optB88-vdW//rev-vdW-DF2 predicts that the reaction RhO(EtCp)* → Rh(EtCp)* + O* on Rh(100) (remark: this method puts whole depositions too far uphill; a bond is so stretched that an adsorbate may be little more than its pieces) has a reaction energy for separately adsorbed reactants and products of -0.17 eV.
r2SCAN+rVV10//rev-vdW-DF2 predicts that the reaction Ru(dmpd)2* + H* → Ru(dmpd)* + Hdmpd* on Ru(10-11) (Hdmpd: 2,4-dimethyl-1,3-pentadiene, dmpd: 2,4-dimethylpentadienyl) (remark: this method puts whole depositions too far uphill) has a reaction energy for separately adsorbed reactants and products of -3.50 eV.
HSE06-D3(BJ)//r2SCAN+rVV10 with a ωB97M-V cluster correction predicts that the etch step (*O)3SiF + HCl(g) + NH3(g) → (*O)2SiClF + *OH + NH3(g) (HCl breaking the Si-O back bond, with NH3 as the proton's relay) on α-cristobalite SiO2(101) surface with 4.9 single silanols/nm² (supercell cross-section 1.63 nm²) (remark: not checked against measurements) has a ΔE (separated reactants → separated products) of 0.72 eV.
optB88-vdW//rev-vdW-DF2 predicts that the reaction Ni(tmeda)Cl2* + H* → Ni(tmeda)Cl* + HCl* on Al-terminated Ni2Al3(10-11) (tmeda: tetramethylethylenediamine) (remark: this method puts whole depositions too far uphill) has a reaction energy for separately adsorbed reactants and products of 1.73 eV.
rev-vdW-DF2 gives the formation of RuF4* and CH3CH(CH2)CH3* from Ru(CH3CH(CH2)CH3)F4* on RuAl(110) terminated by both Al and Ru atoms (remark: this method puts whole depositions too far uphill) a reaction energy for separately adsorbed reactants and products of -0.56 eV.
optB88-vdW//rev-vdW-DF2 gives the reaction H2* + I* → HI* + H* on Si-terminated Mo5Si3(110) (remark: not checked against measurements) a reaction energy for separately adsorbed reactants and products of 1.07 eV.
r2SCAN+rVV10//rev-vdW-DF2 gives the reaction CHCNH* → CHCN* + H* on Co/Si-terminated CoSi2(110) (remark: not checked against measurements) a reaction energy for separately adsorbed reactants and products of -0.18 eV.
rev-vdW-DF2 predicts that the reaction Cu(C2H4)* → Cu* + C2H4* on Al/Cu-terminated θ-CuAl2(101) (remark: this method puts whole depositions too far uphill) has a reaction energy for separately adsorbed reactants and products of 0.06 eV.